Computed values

Sr2ZrSnO6 (P4/mmm) / rigid-ion Morse (force field) / V/N: 14 Å^3/atom
ordered Sn0.25Ge0.375Si0.375 (#6) / r2SCAN meta-GGA / length of lattice vector a: 7.112 angstrom / b: 4.106 angstrom / c-axis length: 7.134 angstrom / density ρ: 4.559 g/cm³ / average nearest-neighbor distance ⟨dNN⟩: 2.449 angstrom / β angle of the conventional unit cell: 109.3 degrees
SnNF (F-43m) / PET-MAD-S 1.6 (machine-learned potential) / enthalpy of formation: -0.8 eV atom⁻¹
ordered Ge0.75Si0.25O2 (#3), (001)-plane biaxial strain: +1% / rigid-ion Morse (force field) / strain-induced change in total energy: 1.827 meV per atom / direction-averaged in-plane stress σip (positive for tension): 3.092 GPa